Calculated properties

1. Cd3ZnS2Te2 [P3m1]: PET-MAD-S 1.6 (machine-learned potential) bulk elastic modulus 49 GPa
2. CoPd3Ni4 intermetallic [P4/mmm]: EAM (force field) bulk elastic modulus 153 GPa